Simulation summary

At the PBEsol+DMFT level, MgZrNi2 (Fm-3m, #225) (+2.25% shear strain between [001] and [110]) shows a maximum dynamically screened moment of a d shell in the paramagnetic state of 0.086 μB, a max. instantaneous d moment of 0.994 μB and a quasi-particle mass in units of the bare band mass of 1.242.
According to PBEsol, Mg3Te2S (Cc) (-1.5% biaxial strain in the (001) plane) (remark: without LO-TO splitting) has a highest-frequency Γ mode without LO–TO splitting of 326 cm^-1.
According to N12, Sc3InY2N6 (Pmmm, #47) has a formation enthalpy of -1.25 eV per atom.
According to mBEEF, SrZnAg (P-6m2) (on the lattice of SrAuAg) (remark: doubtful) has a mean Fermi velocity ⟨vF⟩ of 5.880 10⁵ m/s.
At the HSE06 level, ScGaAl2N4 (Pm, #6) (-1% biaxial strain in the (100) plane) shows a calculated band gap of 4.46 eV.
According to mTASK, Cu2Al2S2TeSe (P1, #1) has a harmonic average of the effective mass of holes over crystal directions of 0.623 mₑ.
At the HSE06 level, Ga3AlBi3N (Pmm2, #25) shows a N(E) within ~0.2 eV of EF of 0.246 states/eV per atom.
At the MACE-MPA-0 (machine-learned potential) level, Mg2HgZn3Te6 (P3m1, #156) shows a V/N of 32.5 Å³ per atom.
At the vdW-DF-C09 level, Li2YO6I (R-3, #148) (at 8 GPa) shows a V/N of 11.1 Å³ per atom.
At the PET-OMat-S (machine-learned potential) level, V5Ga (Cmmm) (on the lattice of V5Si) shows a lowest zone-center optical phonon frequency (negative if imaginary) of 141.5 cm^-1.
At the rVV10 level, HfSe3 (P21/m, #11) (+2.25% shear strain between [100] and [010]) (remark: doubtful: the gap is so narrow that the bands may be crossed or inverted) shows a calculated Eg (direct) of 0.445 eV.
At the PBEsol level, AgAuSn8 (C222, #21) (-2% biaxial strain in the (100) plane) shows a N(E) within ~0.2 eV of EF of 0.469 states/eV per atom and an avg. in-plane stress (+ = tension) of -1.730 GPa.